Computed values

Task: estimate the r2SCAN+rVV10 result for NpCl4 (space group I41/amd).
Answer: net magnetic moment 0.60 μB/atom

Q: What does r2SCAN+rVV10 give for rhombohedral BiI3 (space group R-3)?
A: The density is 5.70 g/cm³, the energy above competing phases is -146 meV/atom and the cohesive energy is 2.24 eV/atom.
When BiI3 (R-3) is measured, the density is 5.778 g/cm³ (hexagonal, 288 K) and the cohesive energy is 1.62 eV per atom (heats of formation).

Q: What does r2SCAN give for CuFHO (space group Pc, #7)?
A: The net magnetic moment is 0.00 μB/atom.

Q: What does r2SCAN give for MgMnTe₃V (space group Pmmn, #59)?
A: The net magnetic moment is 0.00 μB/atom.

Task: estimate the r2SCAN+rVV10 result for Br₆Cs₂TlW (space group Fm3̄m, #225).
Answer: largest atomic moment 1.93 μB, magnetisation 0.00 T and lead of parallel spins over the best other order -4.9 meV per magnetic atom

Q: What does a learned potential, on a structure that the potential relaxed and DFT didn't give for BInMn₃ (space group Pm3̄m, #221)?
A: The volume by a learned potential, on a structure that it relaxed and DFT didn't is 13.84 Å³ per atom, the formation energy by a learned potential, on a structure that it relaxed and DFT didn't is -0.060 eV per atom and the energy above rivals by a learned potential, on a structure that it relaxed and DFT didn't is 137 meV per atom.

Q: What does r2SCAN give for chalcopyrite AgAlS₂ (space group I4̄2d, #122)?
A: The density is 3.89 g/cm³, the energy above competing phases is -83 meV/atom and the cohesive energy is 4.01 eV/atom.
In the lab, AgAlS2 (I-42d) shows a density of 3.94 g/cm³ (chalcopyrite).

Q: What does r2SCAN+U give for Li₃Ni₂O₆Ru (space group C2/m, #12)?
A: The formation energy is -1.61 eV/atom.

Task: estimate the r2SCAN+U result for Ba₂MnO₆Tc (space group Pnnm, #58).
Answer: volume 14.4 Å³/atom

Q: What does PBE give for V2CrSi3B3 (space group Cmcm)?
A: The volume is 9.9 Å³/atom.

Task: estimate the r2SCANh result for Ag₂BGaS₄ (space group I4̄, #82).
Answer: formation energy -0.51 eV/atom

Q: What does r2SCAN give for CsPa₂RbSe₆ (space group Fm3̄m, #225)?
A: The density is 5.74 g/cm³.

Task: estimate the r2SCAN+rVV10 result for B₂O₆U (space group C2/c, #15).
Answer: bulk modulus 54 GPa

Task: estimate the r2SCAN+U result for Mn₂O₃ (space group C2/c, #15).
Answer: density 5.09 g/cm³
Experimentally, Mn2O3 (cubic, Ia-3) has a density of 5 g/cm³ (298 K).

Q: What does r2SCAN give for Pa2AsSe (space group R-3m)?
A: The net magnetic moment is 0.00 μB/atom.

Q: What does HSE06 give for RbI3 (space group Pa-3)?
A: The theoretical band gap is 2.79 eV.

Task: estimate the r2SCAN result for FInYb₃ (space group Pm3̄m, #221).
Answer: density 9.30 g/cm³, energy above competing phases 133 meV/atom, cohesive energy 3.24 eV/atom and states at Fermi level 0.29 per eV per atom

Task: estimate the HSE06 result for NaLaW2O8 (space group I4/m).
Answer: theoretical band gap 4.82 eV
As measured, NaLaW2O8 (I41/a) has an optical gap of 4.07 eV (powder, UV absorption spectroscopy).

Task: estimate the r2SCAN+D4 result for YTeBr (space group Pmmn).
Answer: mass that the first step gives off as Br 6.7 %

Q: What does r2SCAN give for Fe4ZrN5 (space group P3m1)?
A: The density is 5.62 g/cm³, the energy above competing phases is 49 meV/atom, the cohesive energy is 5.31 eV/atom and the states at Fermi level is 0.09 per eV per atom.

Task: estimate the r2SCAN result for AuLaO₃ (space group C2/m, #12).
Answer: theoretical band gap 2.23 eV

Task: estimate the r2SCAN result for GeHf₂O₆ (space group P2/c, #13).
Answer: theoretical least direct gap 4.77 eV

Q: What does r2SCAN+rVV10 give for Cd₂MgMnTe₄ (space group Pnma, #62)?
A: The theoretical least direct gap is 1.96 eV.

Task: estimate the HSE06 result for K₂TaTe₄Tl (space group I4̄2m, #121).
Answer: theoretical band gap 1.96 eV

Task: estimate the PBE0 with 45% exact exchange result for cubic F₃MgRb (share: 45).
Answer: band gap by PBE0 with 45% exact exchange 12.88 eV

Task: estimate the PBE result for B₁₀Sn₂U₇ (space group P3̄m1, #164).
Answer: net magnetic moment 0.09 μB/atom

Task: estimate the PBE result for CeOs4B4 (space group P42/nmc).
Answer: formation energy -0.32 eV/atom

Task: estimate the PBE result for ErGa₂ (space group P6/mmm, #191).
Answer: density 8.24 g/cm³, energy above competing phases -11 meV/atom and states at Fermi level 0.40 per eV per atom

Task: estimate the r2SCAN result for Chevrel phase HoMo₆S₈.
Answer: density 6.09 g/cm³, energy above competing phases -23 meV/atom and states at Fermi level 0.37 per eV per atom

Q: What does HSE06 give for BeLi₂O₄Ti (space group Pc, #7)?
A: The theoretical least direct gap is 6.58 eV.

Q: What does r2SCAN+U give for F₆MoTi (space group P2₁/c, #14) (remark: the magnetic order is undecided)?
A: The largest atomic moment is 1.77 μB, the magnetisation is 0.42 T and the lead of parallel spins over the best other order is 0.0 meV per magnetic atom.

Q: What does optB86b-vdW give for cinnabar-type HgSe (space group P3121)?
A: The theoretical band gap is 0.67 eV.
Experimentally, HgSe (F-43m) has a band gap of 0.0 eV (zero-gap material).